Simulation summary

Stillinger-Weber (force field) gives Zn₆SeSTe₄ (No. 23) (-0.8% isotropic strain within the (010) plane) (remark: doubtful: it relaxed to a cell whose proportions differ from the given one's by over 8%) a lowest optical phonon at the zone centre (negative if imaginary) of 49.34 cm⁻¹. PBEsol predicts that NbNi₂ intermetallic (No. 63) (+0.8% isotropic strain within the (001) plane) has a lowest optical phonon at the zone centre (negative if imaginary) of 74.23 cm⁻¹. PBEsol predicts that ordered In₀.₅Ga₀.₅P₀.₇₅Sb₀.₂₅ (No. 160) (at the lattice parameters of In₂Ga₂As₃Sb) has a lowest optical phonon at the zone centre (negative if imaginary) of 42.97 cm⁻¹. MACE-MPA-0 (machine-learned potential) predicts that SrYInSnO6 (R3) has a lowest optical phonon at the zone centre (negative if imaginary) of 104.3 cm⁻¹. r²SCAN gives palladium germanide (PdGe) (No. 198) (under 5 GPa pressure) a lowest optical phonon at the zone centre (negative if imaginary) of 64.62 cm⁻¹. PBEsol gives lithium lanthanum rhodium oxide (Li₂LaRhO₄) (No. 10) a lowest optical phonon at the zone centre (negative if imaginary) of -168.6 cm⁻¹. MACE-MPA-0 (machine-learned potential) predicts that LiHg₂BSe₄ (No. 82) has a lowest optical phonon at the zone centre (negative if imaginary) of 32.60 cm⁻¹. r²SCAN gives LuIr₄Au intermetallic (No. 216) a lowest optical phonon at the zone centre (negative if imaginary) of -53.25 cm⁻¹. PBEsol predicts that Rb2H2S (C2/c) (on the lattice of K2H2S) has a lowest optical phonon at the zone centre (negative if imaginary) of -29.97 cm⁻¹, a mean electronic relative permittivity of 3.705 and a long-wavelength refractive index (mean over directions) of 1.925. PBEsol predicts that barium lead fluoride (BaPb₂F₆) (No. 71) has a lowest optical phonon at the zone centre (negative if imaginary) of 45.19 cm⁻¹, a mean electronic relative permittivity of 3.048 and a long-wavelength refractive index (mean over directions) of 1.746. r2SCAN+D3(BJ)-ATM predicts that Zr₂TiS₃H₃Cl₃ (No. 8) has a lowest optical phonon at the zone centre (negative if imaginary) of 139.2 cm⁻¹, a mean electronic relative permittivity of 7.037 and a long-wavelength refractive index (mean over directions) of 2.653. r²SCAN gives ordered Sr₀.₅Ca₀.₅Rh₂Sn₂ (No. 65) a lowest optical phonon at the zone centre (negative if imaginary) of 54.21 cm⁻¹.